Relaxed structures from a DFT study of an N vacancy near the interface of SiO2 on the polar faces of Al0.25Ga0.75N

They can include metastable forms and reference structures, such as a clean host or a free molecule. Learned potentials proposed many of the starting structures, and made any amorphous part.

A periodic cell (Al20Ga59H6N74O73Si33, charge -2, net moment 1 μB), relaxed in r2SCAN:
265
Lattice="11.4786 0 0 -0.4415 11.4701 0 0.8757 -0.6175 24.9292" pbc="T T T"
N 2.197 8.834 0.339
N 8.488 7.173 0.427
N 9.351 4.154 0.645
N 3.286 5.72 0.642
N 4.562 11.018 0.645
N 6.177 4.929 0.707
N 0.137 6.443 0.653
N 1.827 0.392 0.821
N 0.997 3.388 0.815
N 10.713 9.566 0.808
N 7.714 10.27 0.815
N 10.318 1.124 0.91
N 7.165 1.892 0.851
N 4.085 2.67 0.936
Ga 4.172 9.052 1.047
Ga 7.976 5.432 1.206
Ga 1.918 7.045 1.199
Ga 10.252 7.709 1.176
Ga 3.696 0.808 1.318
Ga 11.113 4.701 1.292
Al 4.993 6.327 1.334
Ga 7.025 8.412 1.311
Al 1.02 10.044 1.252
Ga 6.741 0.054 1.357
Al 0.549 1.646 1.421
Ga 8.955 2.392 1.374
Ga 2.76 3.985 1.382
Al 9.415 10.831 1.397
Ga 5.854 3.19 1.469
N 11.128 4.696 3.239
N 7.992 5.458 3.201
N 1.937 7.02 3.2
N 10.238 7.72 3.163
N 1.061 9.983 3.166
N 6.734 0.101 3.298
N 3.676 0.866 3.279
N 0.586 1.65 3.284
N 8.926 2.417 3.316
N 2.768 4.013 3.319
N 4.967 6.235 3.258
N 7.137 8.505 3.304
N 4.076 9.241 3.263
N 9.399 10.802 3.272
N 5.862 3.221 3.382
Ga 1.903 0.328 3.849
Ga 0.134 6.491 3.821
Al 2.363 8.766 3.841
Ga 10.736 9.501 3.813
Ga 10.277 1.131 3.88
Ga 7.16 1.887 3.939
Ga 4.074 2.666 3.917
Ga 0.992 3.447 3.902
Ga 9.348 4.223 3.882
Al 6.273 4.995 3.883
Al 3.226 5.766 3.868
Ga 8.476 7.232 3.86
Al 5.382 8.011 3.854
Ga 7.62 10.281 3.899
Ga 4.524 11.01 3.893
N 1.885 0.346 5.793
N 10.264 1.126 5.814
N 0.952 3.458 5.838
N 9.397 4.224 5.832
N 6.278 4.977 5.786
N 3.186 5.763 5.778
N 0.147 6.455 5.802
N 8.481 7.24 5.816
N 5.368 8.024 5.776
N 2.348 8.738 5.774
N 10.716 9.515 5.761
N 7.139 1.854 5.877
N 4.064 2.66 5.861
N 7.569 10.325 5.855
N 4.545 11.023 5.874
Ga 0.559 1.636 6.42
Ga 8.931 2.411 6.418
Ga 2.736 3.973 6.432
Al 11.137 4.709 6.415
Al 1.882 6.992 6.392
Ga 10.258 7.739 6.409
Al 4.085 9.258 6.412
Ga 1.002 10.023 6.402
Ga 9.378 10.793 6.398
Al 6.71 0.099 6.453
Ga 3.648 0.849 6.453
Ga 5.846 3.199 6.467
Ga 8.032 5.466 6.486
Ga 4.963 6.249 6.479
Ga 7.133 8.51 6.455
N 6.698 0.117 8.346
N 8.919 2.402 8.338
N 11.132 4.678 8.302
N 1.884 6.97 8.293
N 10.222 7.757 8.347
N 4.119 9.225 8.33
N 0.993 10.085 8.348
N 9.371 10.787 8.326
N 3.607 0.888 8.421
N 0.578 1.597 8.357
N 5.808 3.232 8.429
N 2.768 3.929 8.376
N 7.98 5.438 8.441
N 7.089 8.481 8.42
N 5.009 6.236 8.477
Ga 10.245 1.113 8.926
Al 4.066 2.682 8.936
Ga 0.079 6.477 8.91
Ga 2.312 8.782 8.923
Al 1.857 0.351 8.967
Ga 7.155 1.911 8.996
Ga 0.983 3.403 8.995
Ga 9.367 4.175 8.997
Ga 3.218 5.703 9.03
Ga 10.7 9.533 8.998
Ga 7.596 10.288 8.952
Ga 4.508 11.02 8.984
Al 6.271 4.953 9.128
Ga 8.465 7.236 9.064
Al 5.377 8.003 9.105
N 10.232 1.134 10.834
N 4.045 2.694 10.797
N 11.591 6.506 10.83
N 2.291 8.732 10.841
N 1.847 0.385 10.87
N 7.211 1.911 10.935
N 0.952 3.335 10.937
N 9.39 4.112 10.917
N 10.665 9.555 10.934
N 7.598 10.306 10.868
N 3.15 5.734 11.031
N 8.478 7.224 11.004
N 4.46 10.991 10.99
N 6.275 4.931 11.099
N 5.329 8.051 11.067
Al 1.826 7.002 11.204
Ga 3.632 0.911 11.256
Ga 9.35 10.833 11.443
Ga 6.705 0.124 11.499
Al 0.491 1.566 11.479
Al 8.964 2.372 11.532
Ga 11.164 4.699 11.481
Ga 5.793 3.08 11.592
Ga 7.176 8.539 11.623
Ga 2.701 3.888 11.654
Ga 8.13 5.414 11.675
Ga 10.264 7.764 11.678
Al 3.924 9.248 11.657
Ga 0.968 10.041 11.689
Ga 4.939 6.233 11.792
O 11.69 1.103 13.127
O 5.305 2.152 13.125
O 9.237 2.161 13.238
H 2.76 3.757 13.175
O 11.421 5.159 13.221
H 10.462 7.851 13.192
O 6.903 -0.11 13.263
O 3.196 9.133 13.255
O 8.734 5.299 13.392
O 7.564 8.91 13.385
O 4.979 6.214 13.637
O 9.089 11.073 13.66
Si 10.278 1.13 13.905
Si 7.525 10.403 13.97
Si 10.139 5.258 14.179
Si 5.393 2.359 14.715
O 6.493 3.553 14.943
Si 3.238 9.186 14.868
Si 4.346 6.315 15.115
O 4.324 10.34 15.122
O 3.882 2.69 15.215
O 10.279 4.014 15.213
O 10.193 6.555 15.195
O 3.142 5.213 15.26
O 10.665 1.468 15.446
O 3.668 7.744 15.402
O 7.018 10.454 15.515
O 5.901 1.14 15.652
O 1.287 3.209 15.654
Si 2.817 3.731 15.829
O 1.882 9.488 15.752
Si 5.536 11.023 15.917
Si 11.191 2.935 15.963
O 7.966 5.497 16.067
Si 7.32 3.997 16.249
O 5.388 6.238 16.387
Si 9.107 6.643 16.37
O 8.704 8.222 16.588
O 10.941 9.677 16.699
O 8.365 2.888 16.794
Si 1.018 9.384 17.123
O 3.091 3.788 17.407
Si 9.505 9.377 17.414
O 5.244 10.628 17.449
O 6.24 4.082 17.471
O 10.84 3.014 17.561
O 8.595 10.694 17.733
Si 5.82 5.604 17.822
O 9.686 6.208 17.824
O 1.106 7.947 17.929
Si 9.31 2.902 18.122
O 1.536 10.539 18.171
O 7.117 6.215 18.63
Si 3.244 4.613 18.763
O 4.546 5.589 18.806
O 1.96 5.574 18.945
O 9.928 8.878 18.901
Si 5.54 -0.391 18.98
O 9.145 1.545 18.967
Si 8.655 5.746 18.991
Si 8.585 0.041 19.089
O 4.565 0.909 19.068
O 8.851 4.133 19.091
Si 1.486 7.084 19.274
O 7.016 0.091 19.399
Si 1.774 -0.363 19.687
O 3.457 3.437 19.838
O 4.584 9.77 19.819
O 2.167 1.191 19.886
Si 3.653 1.851 20.045
O 2.73 7.853 19.965
O 11.279 10.879 20.108
Si 10.078 9.815 20.223
O 11.728 6.846 20.32
O 9.081 6.474 20.359
O 8.766 10.732 20.371
Si 3.367 9.145 20.702
O 2.237 10.298 20.752
Si 10.355 7.113 21.133
O 10.281 8.715 21.362
O 4.408 1.825 21.46
O 5.732 -0.373 22.159
O 3.69 8.676 22.235
Si 5.25 1.093 22.605
O 10.166 6.478 22.637
Si 6.05 7.199 22.861
O 1.553 7.282 23.104
O 5.306 4.089 23.175
O 11.454 4.241 23.24
O 10.154 1.897 23.346
O 8.736 4.069 23.323
O 2.707 4.635 23.316
O 7.36 6.244 23.325
O 4.635 6.513 23.329
O 6.454 1.875 23.357
O 8.661 8.339 23.409
O 1.491 0.87 23.468
Si 2.647 8.38 23.502
O 1.958 9.875 23.547
O 7.678 10.856 23.525
Ga 1.16 5.558 23.637
Ga 5.94 10.319 23.649
O 10.262 10.341 23.614
O 4.072 0.673 23.709
Ga 6.982 3.692 23.715
Si 8.911 6.769 23.657
Si 10.168 3.446 23.76
Si 4.176 5.018 23.778
O 6.012 8.511 23.794
Ga 11.227 0.578 23.87
Si 2.668 -0.065 23.994
Si 8.789 9.824 23.986
H 1.904 2.765 24.718
H 11.534 9.05 24.718
H 7.992 1.238 24.755
H 5.04 2.082 24.852

A periodic cell (Al20Ga59H6N74O73Si33, charge -1), relaxed in r2SCAN:
265
Lattice="11.4786 0 0 -0.4415 11.4701 0 0.8757 -0.6175 24.9292" pbc="T T T"
N 8.376 7.248 0.495
N 2.456 8.751 0.542
N 9.377 4.182 0.665
N 6.231 4.844 0.73
N 3.17 5.63 0.712
N 0.12 6.453 0.711
N 4.624 11.152 0.677
N 0.988 3.359 0.85
N 10.797 9.56 0.828
N 1.885 0.389 0.878
N 10.381 1.135 0.925
N 7.235 1.92 0.871
N 7.821 10.389 0.857
N 4.112 2.687 0.978
Ga 7.995 5.447 1.23
Al 4.952 6.145 1.203
Ga 10.229 7.729 1.215
Ga 4.384 9.274 1.23
Al 1.143 10.005 1.236
Ga 11.131 4.7 1.334
Ga 1.906 7.022 1.302
Ga 6.814 0.116 1.387
Ga 3.728 0.847 1.37
Ga 9.021 2.407 1.39
Ga 6.975 8.656 1.397
Al 9.518 10.852 1.437
Al 0.597 1.624 1.459
Ga 5.898 3.153 1.507
Ga 2.736 3.926 1.45
N 8.034 5.466 3.232
N 5 6.242 3.194
N 10.279 7.727 3.209
N 1.115 9.978 3.197
N 6.793 0.106 3.339
N 3.725 0.863 3.333
N 0.635 1.644 3.328
N 8.981 2.415 3.345
N 11.166 4.691 3.286
N 1.966 7.008 3.284
N 4.119 9.241 3.307
N 9.467 10.805 3.317
N 5.906 3.215 3.421
N 2.802 3.995 3.38
N 7.198 8.513 3.366
Ga 1.948 0.314 3.882
Ga 10.331 1.133 3.927
Ga 9.383 4.223 3.914
Al 6.308 5.004 3.879
Al 3.274 5.759 3.885
Ga 0.161 6.486 3.869
Ga 8.526 7.237 3.896
Al 5.438 8 3.859
Al 2.396 8.765 3.882
Ga 10.802 9.504 3.852
Ga 7.687 10.293 3.947
Ga 4.585 11.023 3.937
Ga 7.217 1.892 3.974
Ga 4.121 2.661 3.96
Ga 1.024 3.437 3.951
N 1.94 0.344 5.838
N 6.325 4.989 5.798
N 3.244 5.763 5.805
N 5.422 8.022 5.795
N 2.404 8.743 5.828
N 10.782 9.518 5.816
N 10.324 1.123 5.871
N 7.198 1.856 5.917
N 4.118 2.66 5.904
N 0.995 3.452 5.888
N 9.443 4.223 5.872
N 0.189 6.455 5.856
N 8.538 7.246 5.865
N 7.636 10.33 5.911
N 4.609 11.022 5.915
Ga 2.784 3.972 6.45
Al 1.933 6.987 6.413
Al 4.149 9.259 6.442
Al 6.773 0.103 6.494
Ga 3.704 0.847 6.481
Ga 0.622 1.629 6.472
Ga 8.988 2.409 6.456
Ga 5.903 3.206 6.481
Al 11.182 4.706 6.451
Ga 8.08 5.471 6.509
Ga 5.017 6.255 6.5
Ga 10.312 7.749 6.458
Ga 7.184 8.512 6.485
Ga 1.062 10.033 6.456
Ga 9.446 10.789 6.453
N 11.186 4.676 8.343
N 1.936 6.965 8.328
N 6.767 0.12 8.396
N 3.675 0.894 8.446
N 0.655 1.586 8.424
N 8.985 2.394 8.383
N 5.871 3.24 8.447
N 2.814 3.929 8.394
N 10.287 7.779 8.414
N 4.186 9.238 8.371
N 1.074 10.101 8.431
N 9.452 10.777 8.398
N 8.038 5.449 8.473
N 5.067 6.252 8.506
N 7.141 8.488 8.467
Al 4.122 2.686 8.937
Ga 0.125 6.47 8.94
Ga 2.389 8.766 8.911
Al 1.96 0.376 9.047
Ga 10.317 1.113 8.975
Ga 7.213 1.922 9.023
Ga 1.037 3.401 9.035
Ga 9.42 4.175 9.02
Ga 3.282 5.691 9.03
Ga 7.666 10.289 8.995
Ga 4.566 11.049 9.022
Al 6.325 4.959 9.136
Ga 8.521 7.247 9.098
Al 5.43 8.015 9.146
Ga 10.788 9.543 9.076
N 4.091 2.736 10.779
N 10.306 1.13 10.885
N 9.439 4.112 10.937
N 0.161 6.495 10.87
N 2.369 8.694 10.855
N 7.699 10.298 10.92
N 1.991 0.395 11.004
N 7.26 1.925 10.979
N 0.999 3.318 10.987
N 3.21 5.728 11.025
N 8.544 7.249 11.046
N 4.536 11.029 11.024
N 6.321 4.94 11.103
N 10.835 9.583 11.083
Al 1.883 6.961 11.178
N 5.349 8.085 11.152
Ga 6.799 0.121 11.516
Ga 3.802 1.006 11.491
Ga 11.205 4.681 11.521
Ga 9.44 10.838 11.522
Al 0.556 1.55 11.565
Al 9.024 2.377 11.561
Ga 5.824 3.09 11.58
Ga 1.184 10.055 11.579
Ga 2.754 3.899 11.657
Ga 8.167 5.416 11.662
Ga 10.337 7.746 11.742
Ga 7.227 8.546 11.68
Al 3.948 9.34 11.656
Ga 4.98 6.222 11.803
O 5.076 1.996 13.039
O 2.65 9.752 13.114
O 11.722 0.98 13.19
H 2.803 3.788 13.177
O 6.957 -0.058 13.289
O 9.308 2.141 13.257
O 11.391 5.143 13.266
H 10.542 7.856 13.257
O 8.693 5.269 13.384
O 7.544 8.918 13.451
O 4.988 6.038 13.636
O 9.101 11.045 13.748
Si 10.3 1.093 13.963
Si 7.518 10.414 14.032
Si 10.085 5.246 14.191
Si 5.209 2.288 14.645
O 3.274 7.703 14.616
Si 2.997 9.285 14.682
O 6.382 3.433 14.773
O 4.391 10.059 14.88
Si 4.138 6.365 14.966
O 3.738 2.725 15.167
O 10.154 4.01 15.227
O 10.1 6.558 15.182
O 2.996 5.237 15.257
O 10.624 1.467 15.502
O 5.626 1.026 15.555
O 6.929 10.474 15.551
O 1.154 3.242 15.688
Si 2.688 3.755 15.836
O 1.899 9.536 15.845
Si 5.383 10.921 15.825
O 7.749 5.607 15.896
Si 11.065 2.962 16.016
Si 7.118 4.093 16.068
O 5.035 6.6 16.339
Si 8.948 6.681 16.292
O 8.639 8.28 16.519
O 8.131 3.026 16.74
O 10.927 9.666 16.653
O 5.915 4.285 17.145
Si 0.966 9.373 17.184
O 4.897 10.554 17.311
O 2.956 3.791 17.409
Si 9.474 9.408 17.353
O 10.619 3.076 17.582
O 8.61 10.761 17.62
Si 5.574 5.779 17.671
O 9.458 6.193 17.752
O 1.033 7.902 17.913
Si 9.062 2.983 18.08
O 1.446 10.496 18.271
O 6.905 6.295 18.493
O 4.37 5.646 18.731
Si 3.118 4.61 18.773
Si 5.359 -0.443 18.854
O 8.87 1.602 18.872
Si 8.417 5.797 18.933
O 9.869 8.928 18.852
Si 8.462 0.051 18.952
O 4.473 0.913 19.015
O 1.809 5.531 19.014
O 6.885 -0.053 19.148
O 8.567 4.182 19.067
Si 1.349 7.059 19.3
O 4.421 9.757 19.738
Si 1.692 -0.388 19.792
O 3.407 3.426 19.825
O 2.113 1.165 19.953
Si 3.6 1.835 20.047
O 2.578 7.836 19.993
Si 9.946 9.857 20.194
O 11.186 10.883 20.186
O 8.884 6.517 20.293
O 11.548 6.884 20.303
O 8.646 10.798 20.261
Si 3.281 9.11 20.707
O 2.148 10.262 20.854
Si 10.155 7.138 21.095
O 10.037 8.736 21.326
O 4.404 1.794 21.437
O 5.767 -0.383 22.176
O 3.787 8.625 22.155
Si 5.25 1.078 22.597
O 10.02 6.521 22.61
O 5.346 4.322 23.242
O 11.398 4.344 23.231
O 1.707 7.245 23.242
O 6.402 1.946 23.328
O 8.73 4.03 23.325
O 7.322 6.292 23.325
O 1.571 0.654 23.422
O 10.267 1.918 23.374
O 2.64 4.489 23.353
O 4.324 6.604 23.434
O 8.582 8.406 23.508
Si 3.006 8.155 23.558
O 10.286 10.358 23.579
O 7.671 10.883 23.571
O 4.117 0.678 23.738
Ga 6.985 3.692 23.726
Ga 1.169 5.555 23.687
Si 8.837 6.84 23.693
Ga 5.953 10.289 23.669
Si 10.179 3.468 23.772
Si 4.05 4.998 23.85
O 2.305 9.703 23.768
Ga 11.311 0.567 23.88
O 5.865 8.478 23.935
Si 2.78 -0.176 24.038
Si 5.93 6.875 24.047
Si 8.824 9.892 24.023
H 11.621 9.022 24.735
H 8.055 1.254 24.777
H 1.931 2.766 24.755
H 5.053 2.079 24.892

A periodic cell (Al20Ga59H6N74O73Si33, charge -1), relaxed in r2SCAN:
265
Lattice="11.4786 0 0 -0.4415 11.4701 0 0.8757 -0.6175 24.9292" pbc="T T T"
N 2.21 8.842 0.388
N 8.572 7.143 0.49
N 4.639 11.082 0.497
N 9.435 4.142 0.694
N 3.436 5.814 0.715
N 0.205 6.438 0.726
N 6.29 4.841 0.777
Ga 4.196 9.198 0.826
N 1.885 0.404 0.857
N 7.25 1.868 0.889
N 4.153 2.688 0.947
N 1.091 3.408 0.864
N 10.754 9.562 0.879
N 7.763 10.236 0.893
N 10.385 1.124 0.961
Ga 10.311 7.705 1.235
Ga 6.797 0.028 1.335
Ga 3.763 0.821 1.275
Ga 11.189 4.695 1.349
Ga 8.071 5.407 1.268
Ga 1.971 7.049 1.259
Al 1.054 10.061 1.296
Ga 9.028 2.385 1.428
Ga 2.86 4.024 1.411
Al 5.215 6.236 1.434
Ga 7.075 8.292 1.446
Al 0.619 1.659 1.459
Ga 5.936 3.131 1.522
Al 9.465 10.827 1.459
N 4.166 9.184 3.149
N 10.32 7.709 3.229
N 1.138 9.974 3.208
N 6.805 0.074 3.303
N 3.761 0.836 3.264
N 0.664 1.642 3.326
N 11.204 4.682 3.297
N 8.076 5.442 3.268
N 5.049 6.188 3.338
N 2.014 7.001 3.254
N 9.483 10.797 3.336
N 9.003 2.399 3.373
N 5.944 3.189 3.433
N 2.85 3.997 3.354
N 7.247 8.494 3.416
Al 2.453 8.753 3.84
Ga 1.988 0.318 3.866
Ga 10.363 1.12 3.934
Ga 4.152 2.635 3.934
Ga 1.074 3.433 3.938
Ga 9.427 4.203 3.937
Al 6.362 4.958 3.945
Al 3.305 5.742 3.913
Ga 0.21 6.479 3.871
Ga 8.572 7.212 3.936
Al 5.475 7.983 3.857
Ga 10.817 9.492 3.867
Ga 7.702 10.278 3.943
Ga 4.602 10.968 3.865
Ga 7.236 1.848 3.972
N 1.971 0.335 5.821
N 6.366 4.96 5.842
N 3.263 5.748 5.824
N 5.444 8.018 5.797
N 2.443 8.733 5.799
N 10.809 9.506 5.825
N 10.356 1.109 5.877
N 7.223 1.829 5.916
N 4.143 2.639 5.885
N 1.03 3.439 5.879
N 9.479 4.205 5.891
N 0.225 6.444 5.859
N 8.572 7.227 5.895
N 7.66 10.319 5.913
N 4.63 10.996 5.871
Al 1.963 6.982 6.417
Al 4.175 9.248 6.443
Ga 1.097 10.022 6.442
Al 6.79 0.08 6.486
Ga 3.736 0.826 6.465
Ga 0.654 1.618 6.469
Ga 9.012 2.389 6.459
Ga 5.927 3.175 6.488
Ga 2.814 3.951 6.453
Al 11.22 4.691 6.455
Ga 8.118 5.451 6.536
Ga 5.045 6.243 6.497
Ga 10.347 7.736 6.471
Ga 7.21 8.502 6.486
Ga 9.468 10.777 6.458
N 11.215 4.662 8.348
N 1.959 6.959 8.33
N 6.784 0.103 8.392
N 3.7 0.879 8.434
N 0.681 1.574 8.421
N 9.005 2.379 8.387
N 2.838 3.912 8.396
N 10.314 7.767 8.425
N 4.207 9.228 8.371
N 1.1 10.091 8.422
N 9.473 10.763 8.403
N 5.892 3.22 8.451
N 8.066 5.436 8.494
N 5.091 6.24 8.506
N 7.165 8.476 8.471
Al 4.143 2.668 8.938
Ga 0.151 6.457 8.947
Ga 2.412 8.758 8.917
Al 1.986 0.364 9.047
Ga 10.341 1.101 8.975
Ga 7.233 1.903 9.026
Ga 1.062 3.385 9.041
Ga 9.448 4.159 9.026
Ga 3.305 5.679 9.025
Ga 7.685 10.276 8.998
Ga 4.585 11.038 9.027
Al 6.346 4.944 9.135
Ga 8.545 7.239 9.107
Al 5.453 8.003 9.146
Ga 10.816 9.533 9.076
N 4.107 2.722 10.778
N 10.323 1.119 10.885
N 9.459 4.098 10.942
N 0.183 6.482 10.879
N 2.388 8.684 10.86
N 7.716 10.287 10.928
N 2.01 0.387 11.007
N 7.275 1.911 10.985
N 1.015 3.303 10.995
N 3.228 5.715 11.018
N 4.553 11.02 11.025
N 6.335 4.926 11.102
N 8.562 7.242 11.057
N 10.857 9.574 11.085
Al 1.905 6.95 11.18
N 5.368 8.076 11.151
Ga 6.816 0.108 11.526
Ga 3.822 0.998 11.51
Ga 11.223 4.668 11.53
Ga 9.459 10.826 11.515
Al 0.57 1.533 11.575
Al 9.04 2.365 11.563
Ga 5.838 3.076 11.579
Ga 1.205 10.049 11.591
Ga 2.773 3.887 11.652
Ga 8.181 5.404 11.657
Ga 10.359 7.736 11.747
Ga 7.242 8.537 11.695
Al 3.968 9.332 11.652
Ga 4.995 6.211 11.795
O 5.061 1.972 13.039
O 2.651 9.772 13.112
O 11.717 0.941 13.194
H 2.823 3.785 13.173
O 6.946 -0.064 13.301
O 9.318 2.123 13.258
O 11.383 5.129 13.276
H 10.563 7.851 13.262
O 8.683 5.248 13.383
O 7.521 8.912 13.472
O 4.983 6.034 13.626
O 9.084 11.03 13.787
Si 10.297 1.068 13.973
Si 7.497 10.408 14.06
Si 10.072 5.234 14.193
Si 5.187 2.273 14.646
O 3.249 7.699 14.578
Si 2.976 9.281 14.677
O 6.365 3.415 14.765
Si 4.118 6.366 14.943
O 4.367 10.042 14.919
O 3.717 2.724 15.159
O 10.132 4.005 15.236
O 2.975 5.238 15.23
O 10.079 6.554 15.173
O 10.621 1.459 15.509
O 5.591 1.018 15.569
O 6.89 10.468 15.576
O 1.133 3.244 15.683
Si 2.667 3.76 15.82
O 1.865 9.524 15.828
O 7.723 5.603 15.879
Si 5.346 10.916 15.867
Si 11.047 2.957 16.02
Si 7.093 4.09 16.058
O 5.008 6.613 16.317
Si 8.922 6.678 16.279
O 8.614 8.277 16.511
O 10.896 9.662 16.645
O 8.102 3.028 16.744
O 5.879 4.293 17.122
Si 0.939 9.394 17.173
Si 9.446 9.403 17.349
O 2.932 3.814 17.392
O 4.835 10.579 17.356
O 10.594 3.069 17.586
Si 5.545 5.79 17.645
O 8.595 10.762 17.623
O 9.433 6.185 17.736
O 1.023 7.943 17.937
Si 9.035 2.983 18.082
O 1.411 10.553 18.227
O 6.878 6.3 18.463
O 4.342 5.672 18.708
Si 3.091 4.637 18.751
O 9.84 8.918 18.847
Si 5.333 -0.449 18.915
O 8.84 1.602 18.877
Si 8.385 5.802 18.915
Si 8.443 0.047 18.957
O 1.784 5.558 18.996
O 6.869 -0.073 19.145
O 4.46 0.908 19.13
O 8.54 4.187 19.065
Si 1.312 7.075 19.312
Si 1.646 -0.339 19.747
O 3.376 3.459 19.806
O 4.399 9.733 19.789
O 2.059 1.215 19.935
Si 3.55 1.878 20.085
O 2.527 7.841 20.052
Si 9.922 9.847 20.188
O 11.15 10.891 20.154
O 8.828 6.544 20.267
O 11.496 6.868 20.285
O 8.622 10.79 20.265
Si 3.213 9.139 20.734
O 2.108 10.319 20.804
Si 10.107 7.127 21.086
O 10.03 8.732 21.328
O 4.281 1.922 21.518
O 5.814 -0.187 21.997
O 3.564 8.73 22.266
Si 5.219 1.172 22.586
O 9.947 6.434 22.559
O 6.195 8.678 22.733
O 5.388 4.223 23.211
O 1.483 7.291 23.178
O 11.464 4.306 23.271
O 4.591 6.63 23.339
O 6.404 1.941 23.388
O 10.194 1.932 23.383
O 8.763 4.128 23.401
O 2.776 4.664 23.44
Ga 6.062 10.367 23.391
O 1.528 0.911 23.523
O 8.721 8.342 23.547
Si 2.583 8.392 23.545
O 8.229 -0.572 23.594
O 1.877 9.875 23.647
O 4.112 0.596 23.696
Ga 1.206 5.559 23.709
O 7.247 6.378 23.679
Si 5.95 7.459 23.71
O 10.335 10.345 23.689
Si 10.204 3.48 23.806
Ga 7.014 3.707 23.776
Si 4.247 5.114 23.835
Si 8.879 6.765 23.756
Ga 11.261 0.6 23.915
Si 2.682 -0.065 24.029
Si 8.864 9.829 24.069
H 8.09 1.231 24.793
H 1.989 2.781 24.767
H 11.566 9.051 24.79
H 5.158 2.11 24.864
